Calculated properties

Task: estimate the r2SCAN result for SnTi$_{2}$PbO$_{6}$ [No. 123].
Answer: directional harmonic mean hole mass ⟨1/m$_{h}$*⟩⁻¹ 0.439 m_e

Task: estimate the r2SCAN result for Mn$_{2}$Se$_{3}$O$_{9}$ [No. 176].
Answer: net magnetization 0.57 μ_B/atom

Task: estimate the r²SCAN+D3(BJ) result for CO$_{2}$ [No. 155].
Answer: calculated lowest direct band-gap energy E$_{dir}$ 6.710 eV

Task: estimate the PBE result for HfNbN2 [P3m1] (on the lattice of TiNbN2).
Answer: electronic density of states at the Fermi level N(E$_{F}$) 0.667 states/eV per atom and Fermi velocity averaged over the Fermi surface 3.174 10⁵ m/s

Q: What does PET-MAD-S 1.6 (machine-learned potential) give for ScLiN2I2 [P2_1/c, no. 14]?
A: The E$_{f}$ is -0.94 eV atom⁻¹.

Q: What does MACE-MPA-0 (machine-learned potential) give for NbRb$_{3}$O$_{8}$ [No. 121] ((100)-plane biaxial strain: -0.5%)?
A: The ΔE vs. the undeformed cell is 0.193 meV/atom and the average of the two in-plane principal stresses (tension taken as positive) is -0.361 GPa.

Q: What does LDA give for B2NP [R3m] (+1.6% biaxial strain in the (11-20) plane, other dimensions held)?
A: The ΔE vs. the undeformed cell is 8.201 meV/atom and the average of the two in-plane principal stresses (tension taken as positive) is 9.259 GPa.

Task: estimate the PBEsol result for Zr$_{2}$HfO$_{6}$ [No. 71] (at 16 GPa).
Answer: lattice parameter a 3.507 Å, b lattice parameter 4.960 Å, c-axis lattice parameter 10.52 Å, ρ 8.290 g/cc, average nearest-neighbor distance ⟨d$_{NN}$⟩ 2.141 Å and shortest O–neighbor distance in the first coordination shell 2.136 Å

Task: estimate the MACE-MPA-0 (machine-learned potential) result for Pb$_{3}$Ag [No. 221].
Answer: isotropic shear modulus μ (Hill approximation) 8.18 GPa, isotropic Young's modulus in the Voigt–Reuss–Hill (VRH) scheme 23.01 GPa, c$_{11}$ 48.06 GPa, c$_{12}$ 37.47 GPa, c$_{44}$ 10.95 GPa and polycrystalline Poisson's ratio ν (Hill average) 0.406

Task: estimate the PBE result for Pt$_{3}$TiSSe$_{7}$ [No. 6].
Answer: density of states N(E) averaged over approximately E$_{F}$ ± 0.4 eV 0.218 states/eV per atom

Task: estimate the PBE result for Ga$_{6}$InAlSb$_{6}$As$_{2}$ [No. 44] (-0.8% [010] uniaxial strain).
Answer: volume per atom 29.2 Å³/atom

Task: estimate the r2SCAN result for NaSnSb [P63mc].
Answer: volume per atom 31.8 Å³/atom

Task: estimate the PBE result for Ruddlesden–Popper V$_{2}$Sr$_{3}$O$_{7}$.
Answer: calculated band gap 0.00 eV

Q: What does r2SCAN give for TiZrBa$_{2}$O$_{6}$ [No. 99] (remark: doubtful: it includes the strain energy of another functional's geometry)?
A: The ΔE relative to P4/mmm is -11.69 meV/atom.

Q: What does r2SCAN give for InYBa$_{2}$Se$_{5}$ [No. 36]?
A: The directional harmonic mean hole mass ⟨1/m$_{h}$*⟩⁻¹ is 0.567 m_e.

Q: What does MACE-MPA-0 (machine-learned potential) give for CrTaH [No. 38]?
A: The lowest zone-centre optic mode frequency (negative when imaginary) is 171.0 1/cm.

Task: estimate the PET-MAD-S 1.6 (machine-learned potential) result for ZrTa4C5 [R-3m].
Answer: c$_{44}$ 203.3 GPa, polycrystalline Poisson's ratio ν (Hill average) 0.250, longitudinal wave velocity of the polycrystalline aggregate 5.932 km s⁻¹, speed of sound (shear waves, polycrystal) 3.423 km s⁻¹ and elastic-constant Debye temperature T$_{D}$ 501.7 K
When ZrTa4C5 (Fm-3m) is measured, the Poisson's ratio is 0.212 (298 K, about 89% dense).

Task: estimate the SevenNet-l3i5 (machine-learned potential) result for BiNaF2Br2 [P4mm, no. 99].
Answer: E$_{f}$ -1.79 eV atom⁻¹

Q: What does PET-OMat-S+D3(BJ) (machine-learned potential) give for YInN2 [I41/amd]?
A: The E$_{f}$ is -0.91 eV atom⁻¹.

Task: estimate the revTPSS result for MgPb [P-6m2] (remark: doubtful).
Answer: Fermi velocity averaged over the Fermi surface 11.65 10⁵ m/s

Task: estimate the LDA result for InGa2AlS6 [R3].
Answer: volume per atom 18.3 Å³/atom

Q: What does HSE06@PBE give for Sn$_{4}$S$_{7}$Se [No. 6]?
A: The calculated lowest direct band-gap energy E$_{dir}$ is 1.660 eV.

Task: estimate the PBE+U result for Mg2Mn2OF6 [Fd-3m].
Answer: largest on-site spin moment 4.680 Bohr magnetons

Task: estimate the SevenNet-l3i5 (machine-learned potential) result for CuAu-ordered Ga$_{2}$AsP ((001)-plane biaxial strain: +2%).
Answer: ΔE vs. the undeformed cell 5.460 meV/atom and average of the two in-plane principal stresses (tension taken as positive) 1.955 GPa